At the r²SCAN+rVV10 level, a neutral Te vacancy in MgInSbTe in Pca21 (Te-rich) shows a formation energy of 3.4 eV. At the r²SCAN level, the point defect V_O^0 in potassium molybdenum oxide (K2MoO4) in Fd-3m, #227 (O-rich) shows a formation energy of 5.2 eV. According to r²SCAN+rVV10, a neutral Bi vacancy in BiSbTeSe2 in R3m (Bi-rich) has a formation energy of 2.4 eV. At the r²SCAN level, the point defect V_Ge^0 in RbGeB3O7 in Pna2_1, #33 (Ge-rich) shows a formation energy of 9.3 eV. According to r²SCAN, the point defect V_N^0 in Be49C17N10 in F-43m, #216 (N-rich) has a formation energy of 5.5 eV. According to r²SCAN, the point defect V_N^0 in Ca6GeAsN2 in P4_2/mnm, #136 (N-rich) has a formation energy of 1.4 eV. According to HSE06, the point defect V_O^0 in AgTaSiO5 in C2/c, #15 (O-rich) has a formation energy of 4.6 eV. According to r²SCAN+rVV10, the point defect V_Te^0 in barium strontium telluride (BaSr4Te5) in I4/mmm, #139 (Te-rich) has a formation energy of 4.5 eV. According to r²SCAN, a neutral Lu vacancy in LuHO in F-43m (Lu-rich) has a formation energy of 8.3 eV. At the r²SCAN level, the point defect V_La^0 in Cs11La13N2S23 in Pm, #6 (La-rich) shows a formation energy of 3.8 eV. At the r²SCAN level, the point defect V_Ni^0 in intermetallic Pt2NiAl in P4/mmm, #123 (Ni-rich) shows a formation energy of 1.2 eV. According to r²SCAN, the point defect V_S^0 in K12BaY13SbS25 in R3, #146 (S-rich) has a formation energy of 5.2 eV. At the r²SCAN level, the point defect V_N^0 in scandium hafnium nitride (Sc2Hf3N6) in C2/m, #12 (N-rich) shows a formation energy of 3.3 eV. According to r²SCAN, the point defect V_Fe^0 in intermetallic Fe4Ni5Al10 in R-3m, #166 (Fe-rich) has a formation energy of 0.2 eV. At the r²SCAN level, the point defect V_N^0 in manganese molybdenum nitride (Mn4MoN5) in R3m, #160 (N-rich) shows a formation energy of 0.8 eV. According to r²SCAN+U, the point defect V_O^0 in strontium hafnium titanium oxide (Sr2HfTiO6) in P2_1/c, #14 (O-rich) has a formation energy of 6.8 eV. At the r²SCAN level, a neutral In vacancy in Y3IrIn5 in P-62m (In-rich) shows a formation energy of 1.8 eV. According to r²SCAN, the point defect V_O^0 in barium copper ruthenium oxide (Ba2CuRuO6) in P4/mmm, #123 (O-rich) has a formation energy of 0.6 eV. According to r²SCAN, the point defect V_O^0 in silver tantalum oxide (AgTaO3) in R-3c, #167 (O-rich) has a formation energy of 4.9 eV. According to r²SCAN, the point defect V_N^0 in molybdenum nitride (Mo5N6) in P6_3/mcm, #193 (N-rich) has a formation energy of 1.5 eV. According to r²SCAN, a neutral S vacancy in Li8Ga2As2S3 in P-3m1 (S-rich) has a formation energy of 5.2 eV. At the r²SCAN+rVV10 level, the point defect V_Te^0 in lithium indium telluride (Li5InTe3) in Cmcm, #63 (Te-rich) shows a formation energy of 1.9 eV. According to r²SCANh, the point defect V_Ni^0 in MgAgAs-type HfNiSn (Ni-rich) has a formation energy of 2.5 eV. At the r²SCAN+rVV10 level, the point defect V_S^0 in Sr3Zn2As2S2 in R-3m, #166 (S-rich) shows a formation energy of 5.4 eV.